Task: estimate the PBEsol result for Cu3InSe4 (I-42m, no. 121).
Answer: net magnetization 0.0 μ_B/atom

Task: estimate the r2SCAN+rVV10 result for RbPS2Cl2 (C2/c, no. 15).
Answer: net magnetization 0.0 μ_B/atom

Q: What does r2SCAN give for MnCoAs2 (P-3m1, no. 164)?
A: The net magnetization is 1.1 μ_B/atom.

Task: estimate the r2SCAN+rVV10 result for KNa2BN2 (I4/mmm).
Answer: net magnetization 0.0 μ_B/atom